DFT results

| crystal | space group | functional | V/N [Å³ per atom] |
|---|---|---|---|
| LaLu₂O₇Ta | Cmcm | MACE-MPA-0 (machine-learned potential) | 13.5 |
| AgBC4N4 | P-43m | WC | 18.6 |
| AgNiSn | F4̄3m | rSCAN | 18.2 |
| Ag₄CuPd₅ | P4/mmm | DFT (r2SCAN) | 15.5 |